Simulation summary

## Ag1 Al3 (space group C2/m, No. 12), (001) facet, film thickness 14.4 Å
DFT-LDA results
remark: doubtful: the k-mesh, or the interpolation on it, may be too coarse
density of states within about 0.2 eV of the Fermi level: 0.343 states/eV per atom

## C54 TiSi2 (space group Fddd)
WC results
density of states within about 0.2 eV of the Fermi level: 0.364 states/eV per atom

## N2 Nb1 Zr1 (space group P-6m2, No. 187), (11-20) facet, film thickness 4.6 Å
GGA-PBE results
density of states within about 0.2 eV of the Fermi level: 0.786 states/eV per atom

## Ni3 Te2 (space group P2_1/m, No. 11)
GGA-PBE results
density of states within about 0.2 eV of the Fermi level: 0.885 states/eV per atom

## Cd1 Pb3 Rh2 (space group Fmm2, No. 42), (110) facet, film thickness 7.5 Å
GGA-PBE results
density of states within about 0.2 eV of the Fermi level: 0.682 states/eV per atom

## Al2 Rh1 Ru1 (space group P4/mmm, No. 123), (110) facet, film thickness 6.3 Å
r2SCAN meta-GGA results
remark: doubtful
density of states within about 0.2 eV of the Fermi level: 0.624 states/eV per atom

## Mo1 N2 Ti1 (space group P-3m1, No. 164)
revPBE results
remark: doubtful
density of states within about 0.2 eV of the Fermi level: 0.273 states/eV per atom
mean Fermi velocity: 3.442 10⁵ m/s

## WC-type NbN, (11-20) facet, film thickness 8.9 Å
r2SCAN meta-GGA results
density of states within about 0.2 eV of the Fermi level: 0.524 states/eV per atom